Calculated properties

compound  symmetry  method  net magnetization [μB/atom]
Ta4SiC2  Cmcm  DFT-PBEsol  0.00
Gd2O5Zr  #63  DFT (r2SCAN)  0.00
trirutile lithium hexafluorogermanate  -  r²SCAN+rVV10  0.00
Cu8Hg3IrSe8Si4Te8  #5  r²SCAN+rVV10  0.00